Calculated properties

Calculations on Cd2ZrSnO6 [P4/mmm, no. 123] with PBEsol yield an E_form of -1.69 eV/atom.
Calculations on SnSi2O6 [C222, no. 21] with PBE (remark: doubtful: it includes the strain energy of another functional's geometry) yield an E_form of -2.20 eV/atom.
With PBE, we obtain for CdBi2O6 [C2/m, no. 12] (remark: doubtful: it includes the strain energy of another functional's geometry) an E_form of -0.75 eV/atom.
Calculations on Pb2BiNbO6 [P4/mmm, no. 123] with SevenNet-l3i5 (machine-learned potential) yield an E_form of -1.42 eV/atom.
With MACE-MPA-0 (machine-learned potential), we obtain for TiV2NbSi8 [Pmm2, no. 25] an E_form of -0.41 eV/atom.
With WC, we obtain for Pt3PdGeSi3 [Pm, no. 6] (remark: doubtful: it includes the strain energy of another functional's geometry) an E_form of -0.63 eV/atom.
Calculations on AuZn3 [Pm-3m, no. 221] with PBE yield an E_form of -0.11 eV/atom. In experiments on AuZn3 (Pm-3n), the formation enthalpy is -93.8 kJ/mol (298 K).
Calculations on MoGeSi [Fdd2, no. 43] with MACE-MPA-0 (machine-learned potential) yield an E_form of -0.26 eV/atom.
With PBE, we obtain for CdSnO2 [P4/mmm, no. 123] (remark: doubtful: it includes the strain energy of another functional's geometry) an E_form of -0.87 eV/atom.
Calculations on MnPtAgGe [F-43m, no. 216] with PBEsol yield an E_form of -0.05 eV/atom.
Calculations on Cu2NiAg [R3m, no. 160] with r2SCAN (remark: doubtful: it includes the strain energy of another functional's geometry) yield an E_form of 0.17 eV/atom.
Calculations on Sr2HfGeO6 [Fm-3m, no. 225] with PBE yield an E_form of -2.78 eV/atom.
Calculations on LiBSiO4 [I-4, no. 82] with PBE yield an E_form of -2.59 eV/atom.
Calculations on InAgTe2 [P-421m, no. 113] with LDA yield an E_form of -0.10 eV/atom. In the lab, InAgTe2 (I-42d) shows a formation enthalpy of -123 kJ/mol.
Calculations on Mg2Zn5S6Se [R3m, no. 160] with PBE yield an E_form of -0.94 eV/atom.
With PET-OMAD-S+D3(BJ) (machine-learned potential), we obtain for Ga2SeS [R3m] an E_form of -0.62 eV/atom.